{"compound": "SiO₂/Si(001)", "system": "O atom (bonded to 2 Si at 1.62 to 1.65 Å with an angle of 137°; 2.2 Å from the defect's centre; 1.9 Å into the amorphous SiO2 from the interface) at a Si dangling bond (backed by three O) with added Cl (charge 0; 2.9 Å into the amorphous SiO2 from the interface) in a stack", "method": "HSE06", "remark": "one small model of the interface", "ground-state intrinsic atomic orbital charge q_IAO of O [e]": -0.91}
{"compound": "La-doped HfO2/SiO2 on Si(001)", "system": "O atom (bonded to 1 Si at 1.63 Å, 1 Hf at 2.22 Å and 1 La at 2.63 Å; 0.4 Å into the amorphous SiO2 from the SiO2/HfO2 interface nearest the channel's lower face) in a stack", "method": "HSE06", "remark": "one small model of the interface", "ground-state intrinsic atomic orbital charge q_IAO of O [e]": -0.91}